First-principles data

CoHf3Sb2Sc3 (space group No. 189) was studied in DFT-PBEsol, where its elastic constant C33 equals 127.8 GPa, its elastic constant C44 equals 69.42 GPa, its Poisson's ratio (Hill average) equals 0.285, its longitudinal speed of sound in a polycrystal equals 4.387 km/s, its transverse speed of sound in a polycrystal equals 2.406 km/s and its elastic Debye temperature equals 291.4 K.
Within MACE-MPA-0 (machine-learned potential), Ag2CoY8 (space group No. 12) (uniaxial strain ∥ [001]: +1.5%) is found to have an energy relative to the unstrained cell of 0.912 meV/atom and a uniaxial stress, positive in tension of 0.715 GPa.
Within DFT-HSE06, Cu3GeO8Sn4 (space group No. 6) (under 3 GPa) is found to have a net moment of 0.06 μB/atom.
Within rev-vdW-DF2, S6Sn2W (space group No. 12) (uniaxial strain ∥ [010]: +2%) is found to have a volume of 22.7 Å³/atom.
Within BEEF-vdW, F6NiSn2 (space group No. 147) (in the ferromagnetic phase) is found to have a largest spin moment on one atom of 1.671 μB.
Within DFT-PBEsol, Mg2CdAs2O8 (space group P-1) is found to have a density of 4.338 g/cm³, a mean distance to the nearest neighbour of 1.790 Å, a lattice constant a of 5.371 Å, a lattice constant b of 5.407 Å, a lattice constant c of 6.625 Å and a mean distance from the Cd site to its 4 nearest neighbours of 2.222 Å.
Within DFT-r2SCAN, AsCu3S3Se (space group No. 38) is found to have a density of 4.844 g/cm³, a mean distance to the nearest neighbour of 2.284 Å, a lattice constant a of 7.510 Å, a lattice constant b of 7.573 Å and a lattice constant c of 10.63 Å.
Within DFT-PBEsol, Ni5Sc4Zr (space group No. 123) (shear strain of +1.5% between the [001] and [100] directions) is found to have a density of states within about 0.2 eV of the Fermi level of 0.809 states/eV per atom, an energy relative to the unstrained cell of 0.565 meV/atom and a shear stress of 0.771 GPa.